First-principles data

| formula | symmetry | case | method | remark | result |
|---|---|---|---|---|---|
| the reaction N2H4* → NH2NH* + H* on Rh(111) precovered with 1.3 hfac per nm² | - | 1.57 nm² cell, hfac: hexafluoroacetylacetonate | r²SCAN+rVV10//rev-vdW-DF2 | the same calculation in rev-vdW-DF2 missed its lab check on clean surfaces' barriers; the slab's lower magnetic state isn't used; the clean surface's cell may differ in width | difference in gas-referenced transition-state energy between the covered and clean surfaces (covered − clean) -0.34 eV |
| reaction Ir(MeCp)(cod)* → Ir(cyclo[CCH2CH2CHCHCH2CH2CH])(MeCp)* + H* on Ir(211) precovered with 7.7 CO per nm² | - | 1.82 nm² cell, cod: 1,5-cyclooctadiene | rev-vdW-DF2 | this method missed its lab check on clean surfaces' barriers | forward barrier Ea,fwd, referenced to the adsorbed reactant 1.09 eV; saddle-point energy with respect to the gaseous reactant -0.28 eV |
| gas-phase MeCp protonolysis MeCpPtMe3 + CH₃SH → Pt(CH₃S)(CH₃)₃ + MeCpH | - | MeCpH: 1-methylcyclopentadiene | PW6B95-D3(BJ)//ωB97X-D3(BJ) | the same calculation in ωB97M-V missed its lab check on transition metals' reaction enthalpies | ΔHr(T = 298 K) 80.0 kJ/mol |
| zinc blende AlAs | - | Zr at the Al position, charge state +1 | r²SCAN + T-matrix | not checked against measurements; the defect's scattering is probably a little low; a charged defect's resonance can depend on the cell's size | ν_res, lowest resonant scattering frequency of phonons, sharp or broad, from phase shifts 2.1 THz |
| substitutional Zr at the Ti site 3.1 Å below the Si/Ti-terminated TiSi(210) surface | - | axis convention b < c < a | BEEF-vdW on rescaled rev-vdW-DF2 geometries | the same calculation in rev-vdW-DF2 missed its lab check on pure metals | Zr_Ti defect formation energy with chemical potentials from solid Zr and solid Ti -0.12 eV; segregation energy E_seg with respect to the same type of site at a depth of 5.1 Å (negative if this site is favoured) -0.10 eV |
| GaInZnO₄ | R3m | Mn at the Zn position, ordered structure, charge state +3, 2 unpaired electrons, phonon-carrier scattering neglected, directionally averaged | PBEsol (partly with r²SCAN force constants) + T-matrix and Boltzmann transport | the same calculation in r2SCAN missed its lab check on dopants that give free carriers; the defect's scattering is probably a little low; leaves out scattering by the defect's spin or reorientation; the real, disordered material conducts heat much less well | defect density threshold for 10% suppression of κph at T = 300 K 1.7e+19 cm^-3; defect density threshold for 50% suppression of κph at T = 300 K 4e+20 cm^-3 |
| monoclinic HfO₂ | - | Cu–S defect pair (Cuᵢ–S_O), charge 0, spin 1/2, on the O site with 3 Hf at a mean 2.08 Å, about C1 symmetry, nucleus: S with 1 Cu at 2.20 Å and 3 Hf at 2.42 to 2.54 Å, part of the defect, 2.2 Å from the atom with the most spin | PBEsol on HSE06 geometries | this charge is never the stable one | ³³S NQCC -12.3 MHz; local spin population from Voronoi analysis 0.010 electrons |
| interstitial Si near the interface of SiO2 on Si3N4 | - | 2.3 Å into the amorphous Si3N4 from interface 1, bonded to 2 N at charge +2, bonded to 1 N + 3 Si at charge -2 | HISS | one site in one model; its rebonding leaves an atom further out short of a bond; not converged with the cell's size; the same calculation in HSE06 missed its lab check | effective electron correlation energy, U_eff, of the defect in charge state +1 1.74 eV |
| unsupported (101) slab of rutile GeO₂ (space group P42/mnm) containing 6 cation layers | - | (2×1) surface cell of 46 Å², 2 HF adsorbed per side | one-shot HSE06 on r²SCAN+rVV10 orbitals and geometries | not checked against measurements | surface energy σ (mean of both faces, relative to the crystal and free HF at 0 K) 0.43 J/m^2; ΔE vs. bulk rutile (P42/mnm) + free HF at 0 K 103.7 meV per cation; adsorption energy per HF relative to the bare film (negative if favorable) -1.694 eV |
| ordered Sc₀.₁₂₅Al₀.₈₇₅N | Cm | Ce at the Al position, chemically ordered alloy, host site 2a with 4-fold N coordination, d_avg = 1.91 Å, in the growth limit that most favors the defect, μ_Ce = -0.63 eV and μ_Al = -0.49 eV vs. the elements | r²SCAN with HSE06 band edges | the host itself is unstable; the chemical potentials are unsure; not converged with the cell's size; not checked against measurements | formation energy in the +1 charge state with the Fermi level at the valence band maximum -0.69 eV; formation energy in the 0 charge state with the Fermi level at the valence band maximum 2.15 eV; formation energy in the -1 charge state with the Fermi level at the valence band maximum 7.06 eV; formation energy in the -2 charge state with the Fermi level at the valence band maximum 12.68 eV; formation energy in the -3 charge state with the Fermi level at the valence band maximum 18.61 eV; formation energy for EF in the middle of the band gap 1.99 eV |
| N(CH₃)₄⁺-assisted Si–N cleavage by aqueous OH⁻ in the Si(CH₃)₃-NHSiH₃ model of SiCN | - | with 3 extra water molecules treated explicitly, 1 mol L⁻¹ preassembled etchant, via an associative pathway | ωB97M-V/SMD//B3LYP-D4 | this method missed its lab check; ωB97M-V's Si-N barriers are far below those from measured etch rates | ΔG‡(25 °C, largest rise from reactants or any earlier minimum) 88.7 kJ/mol; log10 of the Eyring rate constant per bond (s⁻¹) at 25 °C and 1 M preassociated etchant -2.8 |
| F/AlN(0001) at θ = 0.75 F per surface Al | - | surface Al atom (bonded to 3 N, and to Cl of the adsorbate; 1.8 Å below the adsorbate-free surface's top heavy atom; one of 2 alike) beside intact adsorbed SiH2Cl2, surface coverage 1.00 nm⁻² | PBEsol ΔSCF on r²SCAN+rVV10 geometries | its lab check passed, but had no case like this; the slab has an unscreened polarization field; the slab's own field lowers the top's lines by roughly 0.55 eV against the substrate's; at best metastable, as a reacted form is lower; a bond of the surface opens | Al 2p3/2 BE shift from the substrate signal 0.36 eV |
| monoclinic ZrO2 | P21/c | interstitial C, net spin 0 μB at charge +4 and 1 μB at charge +3, in a metastable form at charge +3 | DD-r²SCAN | one charge is never the lowest (negative U); such values missed their lab check | full width at half maximum of the emission band at 0 K for electron capture at charge +4 0.49 eV |
| gas-phase dissociation NbCl5(OMe2) → NbCl5 + Me2O | - | - | r²SCAN-D4//ωB97X-D3(BJ) | not checked against measurements | BDE at 0 K 0.71 eV |
| clean Si(111)-(2×2) adatom reconstruction | - | reaction P(SiH3)3(g) → P(SiH3)2* + SiH3* (dissociative adsorption; P(SiH3)2 goes to the Si adatom and SiH3 to the Si rest atom) at an adatom and the nearest rest atom (bare Si and bare Si), in-plane supercell area 1.54 nm² | RPBE//r²SCAN+rVV10 | r2SCAN+rVV10 missed its lab check on barriers; a spin crossing wasn't calculated | ETS relative to separated reactants -0.01 eV; barrier for the reverse reaction 1.44 eV |
| MoO₂I₂* dissociation to MoOI₂* + O* on CO/Mo(110) with 10.7 CO species/nm² | - | slab cell with a surface area of 1.12 nm² | rev-vdW-DF2 | this method missed its lab check on clean surfaces' barriers; the saddle has no imaginary mode on a rigid slab | saddle-point energy with respect to the gaseous reactant -1.04 eV; difference in gas-referenced transition-state energy between the covered and clean surfaces (covered − clean) 4.82 eV |